| formula | symmetry | system | functional | remark | result |
|---|---|---|---|---|---|
| Ti_i in amorphous HfO$_2$ | - | q = +3, midgap Fermi level, mean over the most stable site in each supercell | HSE06 on r2SCAN geometries | not checked against measurements; a learned potential made the glass; the glass settled further in some cells | E$_{sol}$ vs. isolated Ti atom -7.58 eV |
| amorphous multicomponent oxide with In, Ga and Zn cations in a mole ratio of 1:4:1 | - | O atom (neighbours Ga at 1.83 Å (which has 4 O), Ga at 1.97 Å (5 O), In at 2.16 Å (5 O); 3.82 Å from the defect) at an O vacancy (charge 0; the missing O was bonded to 1 Ga and 2 Zn; nearest metals Zn at 1.5 Å, Ga at 1.7 Å, Zn at 1.9 Å, Ga at 3.2 Å and In at 3.6 Å) | r2SCAN with half a core hole | such values missed their lab check; a learned potential made the glass; includes a lasting rearrangement of the glass | O K-edge absorption onset shift relative to the same atom without the defect -0.64 eV; E$_{centroid}$(with defect) − E$_{centroid}$(without defect) for the same atom's O K-edge absorption -0.23 eV |
| zincblende GaAs | F-43m | pair made of Ga on the As site and an As vacancy defect ($\mathrm{Ga_{As}}$–$\mathrm{Vac_{As}}$), net magnetization 1 μB (q = -2), 0 μB (q = -3), metastable geometry for q = -2 | HSE06 | one charge is never the lowest (negative U); the same atoms are lower as another defect | ΔQ in the one-dimensional configuration coordinate diagram (-2/-3) 2.91 amu^½ Å; largest shift in atomic position between the relaxed -2 and -3 charge states 0.15 Å |
| amorphous oxide of In and Zn in the atomic ratio 1:3 | - | Zn atom (bonded to 4 O; 3.55 Å from the defect) at an O vacancy holding one H (charge +1; as H on metal; the missing O was bonded to 2 In and 2 Zn; nearest metals Zn at 1.9 Å, Zn at 2.2 Å, In at 2.4 Å, In at 2.4 Å and Zn at 3.1 Å) | HSE06 on r2SCAN geometries | such values missed their lab check; a learned potential made the glass | electric quadrupole interaction constant C_Q(⁶⁷Zn) 12.4 MHz |
| SiMe3(NMe2) adsorbed on graphite(0001) | - | molecular adsorbate, areal density 0.77 nm⁻² | r2SCAN+rVV10 | - | total Bader charge summed over the adsorbate atoms, net of nuclear charge 0.00 e; work function shift upon adsorption -0.08 eV |
| hydroxyl-covered (0001) face of alpha-Al$_2$O$_3$ bearing 15.3 bridged OH groups per square nanometre | - | Cl atom (in Cl2OV; bonded to V; accepting an H bond from O; Cl-V 2.24 Å) of the adsorbed product of the step O-H* + VOCl3 → O-VOCl2* + HCl, adsorbate coverage of 0.73 per nm² | r2SCAN+rVV10 | the product may have lower forms | H···A distance as acceptor A in O–H···A 2.35 Å; vertical distance above the highest heavy atom of the adsorbate-free surface 2.7 Å |
| BAs | F-43m | under uniaxial compression along [111], all other stress components relaxed | r2SCAN | - | elastic strain energy per atom under a compressive strain of 12% 250.5 meV/atom; elastic strain energy per atom under a compressive strain of 14% 348.7 meV/atom; elastic strain energy per atom under a compressive strain of 16% 464.7 meV/atom; elastic strain energy per atom under a compressive strain of 18% 598.4 meV/atom; elastic strain energy per atom under a compressive strain of 20% 749.5 meV/atom; elastic strain energy per atom under a compressive strain of 22% 916.9 meV/atom |
| a Ge dangling bond (backed by two Ge and one O) near the interface of Al2O3 on Ge(001) | - | 0.9 Å into the Ge from interface 1, the upper (001) face of Ge against Al2O3, total charge 0, reaction: Ge• + HF → Ge-F + H | HSE06 + transition-state theory with a kT/h prefactor | one path at one site in one model; the released atom ends up bonded, not free; the products have a lower arrangement; not checked against measurements | log10 of the reverse-reaction rate per second with zero-point vibrational energy correction, 125 °C 0.4; log10 of the reverse-reaction rate per second with zero-point vibrational energy correction, 400 °C 5.7 |